First-principles data

hexagonal LuPtSn(10-10) surface (space group P-62m, #189), 12.8 Å thick by HSE06 hybrid DFT → E_vac − EF 3.51 eV
MoFe4Pt (space group F-43m), neutral Fe-on-Pt antisite, 24-atom cell, from the pure elements by optB86b-vdW (remark: doubtful: it includes the strain energy of another functional's geometry) → defect formation energy 1.22 eV
HfTiNi2Cu2In2 (space group P-4m2), Tl substituting for In (site 1 of 2), 1 in 8 by GGA-PBEsol → substitution energy 0.80 eV
Ta4NbC5 (space group I4/m), (001) surface, 6.7 Å film by HSE12s → mean density of states in a window of roughly ±0.2 eV centred on EF 0.270 states/eV per atom